Computed values

Ti6MoWSi8 (Cmmm) was studied in DFT (r2SCAN), where its mean distance from W to its 12 nearest neighbours equals 2.753 Å.